{"compound": "orthorhombic strontium tin oxide", "space_group": "Imma", "system": "Li on the Sr site (Li(Sr)), in the growth limit that most favours this defect", "method": "r2SCAN with HSE06 band edges", "remark": "The perfect crystal gains by a distortion that a defect or a carrier set off in another calculation, so it is probably unstable at 0 K, and these numbers are for the undistorted form", "defect formation energy at mid-gap [eV]": 1.70}